Simulation summary

r²SCAN+rVV10 gives MnNb2Te6 (space group C2/m) a crystal density of 6.96 g/cm³, a formation energy ΔEcp relative to the most competing phases of 28 meV atom⁻¹, an atomisation energy per atom of 4.04 eV/atom and a total DOS at the Fermi energy of 0.42 per eV per atom. r2SCAN predicts that Ta4MoAs4 (space group I4/m) has a G of 81 GPa and a Young's modulus of 204 GPa. the study of doping limits (r²SCAN+rVV10, against HSE06's band edges) predicts that Ga4GeSb2Te (space group I-42m) has a p-type dopability limit above the valence band edge of -0.05 eV and an n-type dopability limit below the conduction-band minimum (CBM) of 0.57 eV. r²SCAN+rVV10 gives a (001)-oriented surface of Cu2HgSnTe2S2 (space group C2) a surface energy γ of 0.50 J/m2. the study of adsorption in HSE06 (starting from r²SCAN's structures) gives a (102)-oriented surface of CdIn2GeN4 (space group I-42m) (remark: at this coverage) a hydrogen adsorption energy calculated with the HSE06 hybrid functional of -1.42 eV. r²SCAN+rVV10 predicts that Zr3PtC (space group Pnma) has a volume of 17.8 Å³ per atom. derived from HSE06, and from the study of self-trapping (r²SCAN, with the carrier's self-interaction removed), with any spin-orbit correction predicts that Li2Ti4O9 (space group P-3c1) has a calculated Eg (incl. any SOC shift) − STH level depth of 2.99 eV. r2SCAN predicts that a (100)-oriented surface of Ta4FeCu (space group P4/mcc) has a work function of 4.04 eV. the study of adsorption in HSE06+D4 (starting from r²SCAN's structures) predicts that the (010) surface of Y2NiS (space group Cmcm) has a HSE06+D4 adsorption energy of hydrogen of -1.07 eV, a CO adsorption energy (HSE06+D4) of -2.50 eV and a HSE06-D4 adsorption energy of H relative to that of CO of 1.43 eV. r2SCAN gives a (105)-oriented surface of LaOsGe3 (space group I4mm) a surface energy γ of 1.34 J/m2. r2SCAN gives Ga14AlWO24 (space group P1) a compression modulus of 179 GPa. r2SCAN predicts that cesium hexachlorotungstate(V) (CsWCl6) (space group C2/c) has an E_f of -1.44 eV/atom. the study of a defect (r²SCAN, along one configuration coordinate) predicts that nitrogen on the sulfur site in magnesium monosulfide (MgS) (space group F-43m) has a full width at half-maximum (FWHM) of the defect-related PL band at 300 K of 0.56 eV and a defect Huang-Rhys factor S of 21.3. r2SCAN gives interstitial Ni in Fe15Ir (space group Pm-3m) (remark: with the framework broken) an Eb of one added Ni atom of -3.86 eV. r²SCAN+rVV10 predicts that La3SbO (space group Pm-3m) has a crystal density of 7.33 g/cm³, a formation energy ΔEcp relative to the most competing phases of 104 meV atom⁻¹, an atomisation energy per atom of 5.47 eV/atom and a total DOS at the Fermi energy of 0.97 per eV per atom. r2SCAN predicts that Hf16O31(CO) (space group P1) (NSP calculation) has a volume of 11.1 Å³ per atom. r2SCAN gives a dilute Pd solute in Nb2N3 (space group Pnma) a solution enthalpy ΔH_sol of palladium of 3.10 eV, a Pd solution enthalpy at saturation of 3.10 eV and a lattice volume change per dissolved palladium atom of 3.8 Å^3. r2SCAN gives GdBiS3 (space group Pnma) (remark: the magnetic order is undecided) a site magnetic moment (max.) of 6.98 Bohr magnetons, a magnetic polarization J of 0.00 T and an energetic preference for ferromagnetism over the lowest-lying alternative ordering of 0.0 meV per magnetic atom. r2SCAN gives a (151)-oriented surface of MgPt5 (space group Cmmm) a surface energy γ of 1.87 J/m2. r2SCAN predicts that BaIn2P2 (space group P21/m) has a clamped-ion permittivity ε∞ computed with the r2SCAN functional of 10.84. the study of adsorption in BEEF-vdW (on RPBE's structures) predicts that a (210)-oriented surface of Y4Pt3Ga (space group Pm) (slab: large) has a BEEF-vdW uncertainty in the adsorption energy of CO of 0.38 eV. r2SCAN predicts that SrAg2Au (space group I4/mmm) has an E_f of -0.24 eV/atom. r²SCAN+rVV10 predicts that BaBi2O6 (space group P-31m) has a net magnetization of 0.00 μ_B/atom. HSEsol gives BiSc7In8Se16 (space group C2/m) an E_f of -1.22 eV/atom.